First-principles data

hexagonal Ga2NPV4 (space group P-6m2, #187) (2/2 SL) was studied in SCAN, where its DOS near EF (about ±0.4 eV) equals 0.708 states/eV per atom.

TaPbS2 (space group P63/mmc) was studied in DFT (PBE) (remark: doubtful), where its DOS near EF (about ±0.4 eV) equals 0.328 states/eV per atom.

Within DFT (PBE), trigonal N3NbTiZr (space group P3m1, #156) is found to have a DOS near EF (about ±0.4 eV) of 0.394 states/eV per atom.

orthorhombic As2SSc2SeZr (space group Pmm2, #25) (2/2 SL) was studied in DFT (PBEsol), where its DOS near EF (about ±0.4 eV) equals 0.358 states/eV per atom.

Within DFT (r2SCAN), rhombohedral CGa2O (space group R3m, #160) is found to have a DOS near EF (about ±0.4 eV) of 0.094 states/eV per atom.

orthorhombic B2FeNi (space group Pmn21, #31) was studied in DFT (r2SCAN), where its DOS near EF (about ±0.4 eV) equals 0.429 states/eV per atom.

Within r2SCAN+rVV10, orthorhombic AgAlCu3Ni2Sn (space group Pmm2, #25) (1/1 SL) is found to have a DOS near EF (about ±0.4 eV) of 0.447 states/eV per atom.

Within DFT (r2SCAN), monoclinic Mo2NbS8Ta (space group Pm, #6) (2/2 SL) is found to have a DOS near EF (about ±0.4 eV) of 0.465 states/eV per atom.

Within r2SCAN+rVV10, trigonal Bi2Cu2InPd2Sn (space group P3m1, #156) (1/1 SL) is found to have a DOS near EF (about ±0.4 eV) of 0.348 states/eV per atom.

hexagonal N2WZr (space group P-6m2, #187) was studied in DFT (r2SCAN), where its DOS near EF (about ±0.4 eV) equals 0.376 states/eV per atom.

W2CrMoN4 (space group P-6m2) (2 + 2 superlattice) was studied in DFT (PBEsol), where its DOS near EF (about ±0.4 eV) equals 0.488 states/eV per atom.

Within DFT-LDA, trigonal MoNbS2Se2 (space group P3m1, #156) (4/4 SL) is found to have a DOS near EF (about ±0.4 eV) of 0.399 states/eV per atom.

Within DFT (r2SCAN), cubic Mo2NbNi (space group Fm-3m, #225) is found to have a DOS near EF (about ±0.4 eV) of 1.290 states/eV per atom.

Within DFT (r2SCAN), tetragonal AlIrMo6 (space group P-4m2, #115) (2/2 SL) is found to have a DOS near EF (about ±0.4 eV) of 0.791 states/eV per atom.

Ga3AsSb2 (space group P3m1) was studied in DFT (PBE) (remark: doubtful), where its DOS near EF (about ±0.4 eV) equals 0.055 states/eV per atom.

Within DFT (PBEsol), Ni2MnFe (space group P-6m2) (4 + 4 superlattice) is found to have a DOS near EF (about ±0.4 eV) of 1.321 states/eV per atom, an electron spin polarization in an energy window around EF of -10.53 % and a maximum spin magnetic moment on a single atom of 2.305 μ_B.

tetragonal GeSiSn6 (space group P-4m2, #115) (3/3 SL) was studied in DFT (PBEsol), where its DOS near EF (about ±0.4 eV) equals 0.105 states/eV per atom.

monoclinic HfSTe (space group C2/m, #12) was studied in r2SCAN+rVV10, where its DOS near EF (about ±0.4 eV) equals 0.131 states/eV per atom.

Within WC, orthorhombic GePd2Si (space group Pmc21, #26) (1/1 SL) is found to have a DOS near EF (about ±0.4 eV) of 0.279 states/eV per atom.

Within r2SCAN+D3(BJ)-ATM, tetragonal NbW (space group P4/mmm, #123) (3/3 SL) is found to have a DOS near EF (about ±0.4 eV) of 0.623 states/eV per atom.

Within PW91, Au (space group Fm-3m) (remark: doubtful) is found to have a DOS near EF (about ±0.4 eV) of 0.284 states/eV per atom.

tetragonal Al2As4GaTi (space group P-4m2, #115) was studied in DFT (PBE) (remark: doubtful), where its DOS near EF (about ±0.4 eV) equals 0.398 states/eV per atom and its electron spin polarization in an energy window around EF equals 79.58 %.

Within DFT-LDA, trigonal AsCdIMn (space group P3m1, #156) is found to have a DOS near EF (about ±0.4 eV) of 0.554 states/eV per atom, an electron spin polarization in an energy window around EF of -24.25 % and a maximum spin magnetic moment on a single atom of 3.825 μ_B.

Within SCAN, fcc Ag (remark: doubtful) is found to have a DOS near EF (about ±0.4 eV) of 0.255 states/eV per atom.